Simulation summary

formula & space group & experiment & functional & formation energy [eV/atom] \\
\hline
TiO2(B) & C2/m & TiO2 (tetragonal): formation enthalpy -945.4 kJ/mol, or -3.266 eV/atom (298 K) & vdW-DF3-opt2 & -3.26 \\
SrHF & F$\bar{4}$3m & - & optB86b-vdW & -2.35 \\